crystal, space group, functional, "electrons per atom (filled shells, In 5p)", "band centre from the Fermi level (filled shells, In 5p) [eV]"
orthorhombic InZn2Pd8, "Immm, No. 71", r2SCAN meta-GGA, 1.9, -3.64